Calculated properties

HSE06+D3 gives boron monoselenide in P-3m1, trigonal a net spin moment of 0.00 μB/atom.

r²SCAN predicts that Hf3CBi2N in R3m has a net spin moment of 0.00 μB/atom.